Calculated properties

water-solvated [Si(C6H4NO2)(OH)3] complex, trigonal bipyramidal, singlet, ligand bound by 1 carboxyl O and 1 ring N; ligand, in any protonation state: picolinate by B3LYP-D4/C-PCM with 12 explicit outer waters → mean bond length from Si to the ligand's carboxyl O 1.749 Å, mean bond length from Si to the ligand's ring N 2.031 Å, mean bond length from Si to hydroxide 1.668 Å, number of hydrogen bonds donated to the outer waters 3, number of hydrogen bonds accepted from the outer waters 5